Q: What does DFT-PBEsol give for the band of the antisymmetric C-H stretch of CH3 bonded to C (4 modes per cell) at the reacting site after the step O-H* + Hf(MeCp)2Me(OMe) → O-Hf(MeCp)2Me* + MeOH on α-cristobalite SiO2(101) with 4.9 single silanols per nm² (1.6 nm² cell) (remark: not checked against measurements; the product may have lower forms)?
A: The per-cell infrared absorption intensity for light polarized normal to the surface is 5.8 km/mol.